{"compound": "InGaZnO4 (amorphous, quench rate = 3 K/ps)", "system": "Zn atom (neighbours O at 1.90, 1.93, 2.02 and 2.09 Å; nearest metal Zn at 2.88 Å; 2.78 Å from the defect) at interstitial H (charge 0; as H on metal; nearest metals Zn at 1.8 Å, Ga at 2.7 Å, Zn at 2.8 Å, Ga at 3.1 Å and Ga at 3.2 Å)", "method": "DFT (r2SCAN)", "remark": "a learned potential made the glass; the isotropic part lacks core polarization; this form is never the stable one in HSE06", "isotropic ⁶⁷Zn hyperfine coupling [MHz]": -5.6, "principal ⁶⁷Zn hyperfine value (smallest in size) [MHz]": -4.8, "principal ⁶⁷Zn hyperfine value (middle in size) [MHz]": -5.8, "principal ⁶⁷Zn hyperfine value (largest in size) [MHz]": -6.3}
{"compound": "non-crystalline Ga-Zn oxide of metal composition Ga:Zn = 1:1", "system": "Zn atom (neighbours O at 1.93, 1.97, 1.97 and 2.18 Å; nearest metal Ga at 2.92 Å; 3.25 Å from the defect) at an O vacancy (charge +1; the missing O was bonded to 2 Ga and 1 Zn; nearest metals Zn at 1.9 Å, Ga at 2.1 Å, Ga at 2.3 Å, Ga at 3.2 Å and Zn at 3.2 Å)", "method": "LAK on r2SCAN geometries", "remark": "not checked against measurements; a learned potential made the glass; it may ionize in a larger cell; the isotropic part lacks core polarization; this form is never the stable one in HSE06", "isotropic ⁶⁷Zn hyperfine coupling [MHz]": 25.3, "principal ⁶⁷Zn hyperfine value (smallest in size) [MHz]": 23.6, "principal ⁶⁷Zn hyperfine value (middle in size) [MHz]": 24.8, "principal ⁶⁷Zn hyperfine value (largest in size) [MHz]": 27.6}